Computed values

According to spin-polarised G0W0@HSE06 (with r2SCAN+U's spin-orbit coupling added), huebnerite WMnO₄ (start: HSE06) has a band gap by G0W0 from HSE06 with spin-orbit coupling of 3.83 eV, a splitting of the conduction edge between the spins by G0W0 from HSE06 with spin-orbit coupling of 0.00 eV and a margin from the conduction edge up to the lowest empty d level by G0W0 from HSE06 with spin-orbit coupling of 0.00 eV.